We ran r²SCAN+rVV10 on C15H23NO [C2] and found that its size of the N NMR quadrupolar coupling CQ is 4.29 MHz and its highest-frequency N NQR line is 3.95 MHz.